Calculated properties

According to HLE17, C2H4N2O2 (P21/c) (at 6 GPa) has a calculated smallest direct gap of 4.014 eV.